Calculated properties

crystal, space group, system, method, result
BaAg2SnSe2S2, C2, at 300 K, r2SCAN+rVV10, median mean free path of heat-carrying phonons 12 nm; median velocity of the phonons responsible for heat conduction 1.5 km s⁻¹; median lifetime of the phonons responsible for heat conduction 7.1 ps
AgGaGeSe4, I-4, -, r2SCAN+rVV10 and r2SCAN, "maximum thickness-shear-mode (TSM) coupling coefficient k² 0.7 %; maximum effective transverse piezoelectric coefficient e31,f 0.14 C/m²; energy-harvesting figure of merit FOM_max 0.21 GPa"